DFT results

compound & symmetry & functional & K$_{0}$ [GPa] \\
\hline
Ba1 Rh1 Zn2 & R3m & r2SCAN & 57 \\
Al4 Ba3 Ga2 & P$\bar{6}$m2 & r2SCAN & 39 \\